Simulation summary

hexagonal AlPN2 in P-6m2, #187, cell parameters taken from AlBN2 / PBEsol+D3(BJ) / density of electronic states g(E) within roughly 0.2 eV on either side of the Fermi level 0.319 states/eV per atom / average band velocity magnitude at EF 6.961 10⁵ m/s
rhombohedral Mg2TiSnO6 in R3, #146 / GGA-PBE (remark: doubtful: it includes the strain energy of another functional's geometry) / heat of formation -2.47 eV atom⁻¹
GeSi2N4 in R3m / LDA / harmonic average of the effective mass of holes over crystal directions 0.869 m0
FeMoPBi in P3m1, +2.25% shear strain between [0001] and [1-100] / GGA-PBEsol / net magnetic moment μ 0.34 μB/atom
rhombohedral MnAl2TiO6 in R3, #146 / PET-OMat-S (machine-learned potential) / C44 79.03 GPa / Poisson's ratio (Hill) 0.294 / polycrystalline P-wave velocity 8.433 km/s / transverse sound velocity vt of the polycrystalline aggregate 4.551 km/s / Debye temperature derived from elastic moduli 703.8 K
tetragonal Fe2Pt3Pd3 in P4mm, #99, +2.4% biaxial strain parallel to (001) / EAM (force field) / strain energy 9.872 meV per atom / average in-plane stress (tensile positive) 4.505 GPa
MoReS4, sheet, +1% uniaxial strain in its plane, at right angles to a shortest lattice vector / GGA-PBE / density of electronic states g(E) within roughly 0.2 eV on either side of the Fermi level 0.558 states/eV per atom / strain energy 0.788 meV per atom / uniaxial stress as force per unit width (positive for tension) 0.855 N/m
TiSnSSe3, two-dimensional (2D) nanosheet, εxx = +3%, other strain components zero, x ∥ shortest lattice vector / WC+SOC / density of electronic states g(E) within roughly 0.2 eV on either side of the Fermi level 0.265 states/eV per atom